DFT results

alpha-Al2O3 (R-3c, no. 167), vacancy–H defect pair (Vac_Al–H_i), charge -2, atom: O with 3 Al at 1.77 to 1.85 Å, 2.0 Å from the defect; PBEsol ΔSCF on r2SCAN geometries (remark: such values missed their lab check); O 1s binding energy shift with respect to the pristine bulk: -1.93 eV
decomposition of adsorbed Ru(PF2)(PF3) to adsorbed Ru(PF2) and adsorbed PF3 on the Ru(0001) surface; harmonic transition-state theory on r2SCAN+rVV10//rev-vdW-DF2 (remark: the same calculation in rev-vdW-DF2 missed its lab check on barriers); log₁₀ of the forward rate constant k_f (s⁻¹) at 200 °C: 8.3; log₁₀ of the forward rate constant k_f (s⁻¹) at 300 °C: 9.1; log₁₀ of the forward rate constant k_f (s⁻¹) at 400 °C: 9.7; base-10 logarithm of the per-site reverse rate constant in s⁻¹ at 300 °C and unit coverages: 9.8
low-density non-crystalline InGaZnO4 (mass density 4.75 g/cm³), O atom (bonded to 1 In and 2 Zn at 1.92 to 2.05 Å), quenched structure 6, no defects; r²SCAN (remark: such values missed their lab check; a learned potential made the glass); NQCC C_Q for ¹⁷O: 5.46 MHz; EFG tensor asymmetry: 0.49
gas-phase reaction GeMe3(dmae) → GeMe3 + dmae, dmae: 2-dimethylaminoethoxo; a collision-limit estimate on PBE0-D3(BJ) (remark: not checked against measurements); log10 of the upper limit to the high-pressure-limit rate constant (s⁻¹) at 200 °C: -19.6; log10 of the upper limit to the high-pressure-limit rate constant (s⁻¹) at 300 °C: -12.6; log10 of the upper limit to the high-pressure-limit rate constant (s⁻¹) at 400 °C: -7.7
splitting of molecularly adsorbed O2 into 2 O adatoms on Al/Ir-terminated IrAl(110); r2SCAN+rVV10//rev-vdW-DF2 (remark: not checked against measurements); surface reaction energy ΔE, each adsorbate in its own cell: -4.50 eV
free-standing rock-salt (Fm-3m) ZnO(100) slab with 8 cation layers, unpassivated; one-shot HSE06 on r2SCAN+rVV10 orbitals and geometries (remark: not checked against measurements; the k-mesh can miss a band edge); ionisation energy I (mean of top and bottom faces): 6.20 eV; χ (mean of both faces): 3.63 eV; calculated electronic band gap (counting any surface states): 2.57 eV
amorphous-phase In2O3, In atom (bonded to 5 O; to 6 O without the defect; 2.52 Å from the defect) at an O vacancy (charge +2; the missing O was bonded to 3 In; nearest metals In at 2.5 Å, In at 2.7 Å, In at 2.8 Å, In at 2.9 Å and In at 3.6 Å); r²SCAN (remark: such values missed their lab check, which had only other elements; a learned potential made the glass); C_Q(¹¹⁵In): 264 MHz; EFG tensor asymmetry: 0.12
a-In–Ga–Zn–O with cation ratio In:Ga:Zn = 3:1:2, O atom (neighbours Ga at 1.88 Å (which has 4 O), Zn at 1.94 Å (4 O), Ga at 2.07 Å (5 O)), non-defective cell, melt-quench realization 4, spectrum broadened by 1 eV, photon energies calibrated using the experimental ZnO peak; r2SCAN with half a core hole (remark: not checked against measurements; a learned potential made the glass); absolute height of the 1st of 3 peaks in the oxygen K-edge absorption spectrum: 1.25 Mb; X-ray absorption cross-section σ at the 2nd of 3 O K-edge peaks: 1.00 Mb; oxygen K-edge X-ray absorption cross section at peak 3 of 3: 0.52 Mb
Mo(CO)6/β-Si3N4(0001) with 6.0 F nm⁻² and 6.0 NH nm⁻², associative (non-dissociative) adsorption at 0.67 nm⁻²; r2SCAN+rVV10; length of the shortest N-H···O H-bond, measured from the surface H atom to the acceptor: 2.29 angstrom
a-In–Ga–Zn–O with cation ratio In:Ga:Zn = 1:3:2, In atom (bonded to 5 O; 3.00 Å from the defect) at interstitial H (charge -1; as a hydroxyl; nearest metals Ga at 2.4 Å, Zn at 2.6 Å, In at 3.0 Å, Ga at 3.1 Å and Zn at 3.3 Å); r²SCAN (remark: not checked against measurements; a learned potential made the glass; metals trap two of the electrons, and in HSE06 such forms are almost never as stable as charge +1; includes a lasting rearrangement of the glass; without the cell's charged background, about 0.2 eV higher per unit of positive charge; with the core hole its sign may differ); initial-state contribution to the In 1s binding energy shift from the average over In atoms in the defect-free film: 0.16 eV; In 1s BE shift (initial state only, same atom, defective minus pristine): -0.07 eV
layer of (100)-oriented o-Hf0.5Zr0.5O2 with an amorphous SiO2 underlayer, O vacancy (charge 0; 1.8 Å into the orthorhombic Hf0.5Zr0.5O2 from the interface; nearest its centre are Zr at 1.8 Å, Hf at 2.0 Å and Zr at 2.2 Å) in a stack; PBEsol on HSE06 geometries (remark: atoms' shifts narrowly missed their lab check; one small model of the interface; the alloy is an ordered stand-in); change in initial-state Zr 3d binding energy caused by the defect at one atom 1.8 Å from its centre: -0.15 eV; change in initial-state Hf 4f binding energy caused by the defect at one atom 2.0 Å from its centre: -0.05 eV; change in initial-state Zr 3d binding energy caused by the defect at one atom 2.2 Å from its centre: -0.44 eV; defect-induced ΔE_B(O 1s) (initial state, one atom 2.4 Å from the defect center, lower of 2 distinct values there): 0.16 eV; initial-state contribution to the defect-induced O 1s binding-energy shift ΔE_B of an individual atom 2.4 Å from the defect center (algebraically higher of 2 distinct shifts at that distance): 0.32 eV; change in initial-state O 1s binding energy caused by the defect at one atom 2.5 Å from its centre: 0.14 eV
gas-phase dissociation Ni(CO)(N2)⁻ → Ni(N2)⁻ (as loosely held pieces) + CO; ωB97M-V//ωB97X-D3(BJ) (remark: not checked against measurements; unsure, as CCSD(T) disagrees; the double hybrid and the other functionals disagree); fragmentation energy at 0 K: 1.49 eV
fluorinated m-ZrO2(-111), F areal density 18.0 × 10¹⁴ cm⁻², reaction Zr* + 4 F* + HBr(g) → Zr vacancy + ZrF3Br(g) + HF(g) at a top Zr atom (originally bonded to already come out onto the surface, 6.4 Å from its site, and has 6 F), restructured surface, 1.33 nm² supercell; ωB97M-V//r2SCAN+rVV10 (remark: r2SCAN+rVV10 missed its lab check on which materials etch; the surface has many rebuilt forms, and lower ones may exist; the surface is metastable, as it has a lower form); overall reaction energy per removed atom: 2.75 eV
rutile TiO2 supercell (16 formula units) with 1 Ba substituting for Ti and 2 F for O, lowest-energy configuration found, relaxed to zero stress, space group P1, parent rutile axes with a ≤ b; LDA (remark: not checked against measurements; the rutile cell is partly reconstructed; the rutile cell can't hold a distortion that may lower it); cell length a: 4.596 angstrom; cell length b: 4.620 angstrom; lattice parameter c: 2.993 angstrom; formula unit volume V_fu: 31.78 Å^3; maximum deviation from 90° of the angles between lattice vectors: 0.7 °
isolated neutral Mo–Tl atom pair, CM-frame energies, classical scattering off the repulsive wall of the lowest electronic state found; scalar-relativistic MP2 (remark: not checked against measurements); momentum-transfer cross section at 100 eV: 5.64 Å²
the reaction CCHC(C)O* + O* → CCC(C)O* + OH* on Mo(110); harmonic transition-state theory on RPBE//rev-vdW-DF2; log₁₀(k_1/s⁻¹), forward step, per site with θ = 1 for each adsorbed reactant, T = 200 °C: -10.0; log₁₀(k_1/s⁻¹), forward step, per site with θ = 1 for each adsorbed reactant, T = 300 °C: -6.0; log₁₀(k_1/s⁻¹), forward step, per site with θ = 1 for each adsorbed reactant, T = 400 °C: -3.1; base-10 logarithm of the per-site reverse rate constant in s⁻¹ at 300 °C and unit coverages: 5.7
dissociative electron capture by GeCl2(NH2)2 in the gas phase giving GeCl2(NH2) + NH2⁻; ωB97M-V//ωB97X-D3(BJ) (remark: not checked against measurements); thermochemical threshold at 0 K: 2.93 eV
clean TiN(100), TiCl4 adsorbed on a full inhibitor layer of bis(dimethylamino)dimethylsilane (bound by SiMe2(NMe2)2 → SiC4H12N* + C2H6N*; 1.1 per nm²), lateral cell area 1.78 nm², under 10 Pa of gas; transition-state theory on rev-vdW-DF2//r2SCAN+rVV10 (remark: not checked against measurements; with estimated vibrations); log10 of the equilibrium fractional coverage by the intact molecule at 250 °C, ignoring reactions: 0.0
second transition state in the aqueous cleavage of the Si-O bond of SiF2-O in the ring SiF2O(SiH2O)2 (a cluster model of strained SiO2) by acid hydrolysis with H3O⁺, 3 further explicit waters, etchant at 1 mol/L, associative path; at this point: 2 H transfers; ωB97M-V/SMD//B3LYP-D4; WBI of the Si–O bond to the leaving group: 0.42; intrinsic atomic orbital partial charge on the central silicon atom: 2.00 e; partial charge on the leaving oxygen from intrinsic atomic orbital analysis: -0.85 e
homogeneous gas reaction in which MoOF4 and AlH3 swap ligands to yield MoH(O)F3 and AlH2F; ωB97X-D3(BJ); bond length r(Mo–F) (reactant 1, reacting bond): 1.84 angstrom; Mayer's bond order for the reacting molybdenum-fluorine bond in the first-listed reactant: 0.90; Hirshfeld partial charge on the Mo atom of the first reactant: 1.13 e; length of the aluminum–hydrogen bond that reacts in the second reactant: 1.59 angstrom; Mayer bond order in reactant 2 of the Al–H bond involved in the reaction: 0.95; Hirshfeld (stockholder) charge of aluminum in the second reactant: 0.49 e
clean Si(001)-2×1, with one Ga atom just under the site, reaction AsH3(g) → AsH2* + H* (dissociative adsorption) at the two atoms of one dimer (bare Si and bare Si), 2.36 nm² cell; r2SCAN+rVV10; new As-Si bond length in the product: 2.38 angstrom; new H-Si bond length in the product: 1.49 angstrom
Si-terminated tetragonal WSi2(112) surface with one Si atom at 2.5 Å depth replaced by Ga; rev-vdW-DF2; signed vertical distance of Ga above the clean slab's top atoms: -2.52 angstrom; off-centre displacement of the gallium atom: 0.03 angstrom; nearest Ga–Si separation: 2.49 angstrom; nearest Ga–W separation: 2.62 angstrom; QTAIM charge of Ga: 0.10 e; maximum relaxation distance of any host atom: 0.35 angstrom
SiH2 adsorbed on Si-terminated tetragonal MoSi2(112); optB88-vdW//rev-vdW-DF2 (remark: the same calculation in rev-vdW-DF2 missed its lab check); ΔE_form (ref. SiH4(g) and H2(g)): -0.55 eV
gas-phase dissociative ionization e⁻ + ZrCpH2 → ZrCpH + H⁺ + 2 e⁻; CCSD(T)//ωB97X-D3(BJ) (remark: not checked against measurements); thermochemical threshold at 0 K: 16.58 eV